- tetragonal ZrTiPdIn [P4mm]: rSCAN (remark: doubtful: it includes the strain energy of another functional's geometry) heat of formation -0.43 eV per atom
- tetragonal BaTiN2 [I-42d], under 5 GPa pressure: DFT-HSE06 calculated Eg (direct) 2.822 eV
- rhombohedral RbK4AuAs2 [R-3m]: vdW-DF-cx atomic volume 32.2 Å³/atom
- cubic Ti4BN3 [Pm-3m]: DFT-PBEsol heat of formation -1.62 eV per atom
- trigonal In2Al2PSb3 [P3m1], in the In2Al2PAs3 lattice: DFT-PBEsol DOS within ~0.2 eV of EF 0.143 states/eV per atom
- Li3YAs2 [P-3m1]: MS2 heat of formation -1.08 eV per atom
- tetragonal Ti3Mo2Pd [P4/mmm]: PBEsol+DMFT maximum PM-phase persistent d-shell moment 0.145 μB, instantaneous d-shell moment (maximum over sites) 1.771 μB, ratio of the quasiparticle effective mass to the band mass 1.152
- tetragonal Hf3ZrSn2 [P-4m2], (001) plane strained biaxially by -0.5%: PET-OMat-S (machine-learned potential) (remark: without LO-TO splitting) highest phonon wavenumber at q = 0 (without LO–TO splitting) 214 cm⁻¹